Calculated properties

When the Cu Σ19(331) GB with S substituting for Cu at the open site is calculated with PET-MAD (a learned potential), the E<sub>seg</sub> per defect is -0.134 eV, the grain boundary energy is 0.758 J/m² and the excess volume per unit area is 1.37 angstrom.